Computed values

HSE06 run on SiO2/Si(001) stack, Si atom (bonded to 4 O at 1.57 to 1.85 Å; 0.0 Å from the defect's centre; 3.4 Å into the amorphous SiO2 from the interface) at a Si dangling bond (backed by three O) (charge +1; 3.4 Å into the amorphous SiO2 from the interface) in a stack (remark: one small model of the interface) finished: ground-state IAO charge of Si = 1.84 e
HSE06 run on nitrided SiO2 on the polar faces of 4H-SiC, Si atom (bonded to 4 O at 1.59 to 1.65 Å; 1.7 Å into the amorphous SiO2 from the interface at the C face (000-1) of 4H-SiC) in a stack (remark: one small model of the interface) finished: ground-state IAO charge of Si = 1.80 e